PBEsol predicts that In3SbSeS [Cmcm] (remark: doubtful: the cell and its end members may not have kept one structure) has an excess enthalpy over a mechanical mixture of I4/mmm In₃SbSe₂ and I4/mmm In₃SbS₂ of 0.198 meV per atom.

TM gives In₆Sb₂Se₃S [Amm2] (remark: doubtful: it includes the strain energy of another functional's geometry) an excess enthalpy over a mechanical mixture of I4/mmm In₃SbSe₂ and I4/mmm In₃SbS₂ of 1.322 meV per atom.